Calculated properties

## Hf3SnSe2S6, free-standing 2D crystal
DFT-PBE results
remark: doubtful: the smearing may have much effect on the result
mean in-plane Young's modulus of the sheet: 59.10 N/m

## AlBN2, free-standing 2D crystal
DFT (LDA) results
mean in-plane Young's modulus of the sheet: 154.5 N/m

## Si5C3, free-standing 2D crystal
PET-OMAD-S (machine-learned potential) results
mean in-plane Young's modulus of the sheet: 124.8 N/m

## BN (boron nitride), free-standing 2D crystal
PBE+D3 results
mean in-plane Young's modulus of the sheet: 274.4 N/m

## In5GaSe6, free-standing 2D crystal
SevenNet-l3i5 (machine-learned potential) results
mean in-plane Young's modulus of the sheet: 40.53 N/m

## In2Ga4Se3Te2S, free-standing 2D crystal
PET-OMat-S (machine-learned potential) results
mean in-plane Young's modulus of the sheet: 53.96 N/m

## ordered In0.5Ga0.5Te, free-standing 2D crystal
SevenNet-0 (machine-learned potential) results
mean in-plane Young's modulus of the sheet: 33.94 N/m
energy of mixing from InTe and GaTe as such sheets: 15.92 meV/atom

## Si (silicon), free-standing 2D crystal
DFT (LDA) results
mean in-plane Young's modulus of the sheet: 71.64 N/m

## ordered PbSnSe1.5S0.5, free-standing 2D crystal
PET-MAD-S 1.6 (machine-learned potential) results
mean in-plane Young's modulus of the sheet: 43.26 N/m

## ordered GaTe0.25Se0.25S0.5, free-standing 2D crystal
MACE-MPA-0 (machine-learned potential) results
mean in-plane Young's modulus of the sheet: 52.94 N/m

## ordered AlTe0.25Se0.25S0.5, free-standing 2D crystal
MACE-MPA-0 (machine-learned potential) results
mean in-plane Young's modulus of the sheet: 48.20 N/m

## Mg2BrCl3, sheet
DFT-r2SCAN results
mean in-plane Young's modulus of the sheet: 32.71 N/m
energy of mixing from MgCl2 and MgBr2 as such sheets: 11.05 meV/atom